We ran r2SCAN+rVV10 on RbPuGeS3 (P21/m) and found that its m*_DOS (electrons) is 1.6 m_0, its effective conduction band density of states (300 K) is 5.2e+19 cm⁻³, its energy difference from the first conduction band to the next with the same spin is 0.20 eV, its separation between E_c↑ and E_c↓ is 0.04 eV, its effective mass of holes is 14 m_0 and its hole density-of-states effective mass is 9.2 m_0.